Simulation summary

r2SCAN on r2SCAN+rVV10 geometries run on pristine W(110), surface W atom (bonded to 10 W, and to Cl and W of the adsorbate; 0.1 Å above the adsorbate-free surface's top heavy atom; one of 4 alike) beside reacted WCl6 (split into Cl4W (on W) and 2 × Cl (on W)), adsorbate coverage of 0.88 per nm² (remark: other products may be lower) finished: Bader charge of W (ground state) = 0.29 e, Bader charge of W (with the core hole, counting its charge) = -0.31 e, range of the initial-state W 4f7/2 shifts over the like atoms (highest less lowest) = 0.28 eV